Simulation summary

cubic diamond (carbon), ε_biax = +2% in the (110) plane
functional: GFN1-xTB (tight binding)
min. optical phonon freq. at Γ (imag. as negative): 1251 cm⁻¹

GaSc3O6 [R3], -2% biaxial strain in the (0001) plane
functional: r2SCAN+rVV10
electron effective mass m*: 1.74 mₑ

scandium orthoaluminate [R32]
functional: r2SCAN meta-GGA
min. optical phonon freq. at Γ (imag. as negative): 212.2 cm⁻¹

InGaS2 (indium gallium sulfide) [P-3m1], with the lattice vectors of InGaSe2
functional: PBE+D3(BJ)
calculated lowest direct bandgap: 0.545 eV